LAK on r²SCAN geometries gives an O atom (bonded to 3 In; 2.89 Å from the defect) at an O vacancy holding one H (charge +1; as H on metal; the missing O was bonded to 3 In; nearest metals In at 2.2 Å, In at 2.2 Å, In at 2.3 Å, In at 3.8 Å and In at 3.8 Å) in a-In₂O₃ (remark: such values missed their lab check; a learned potential made the glass) a quadrupole coupling C_Q of ¹⁷O of 5.21 MHz.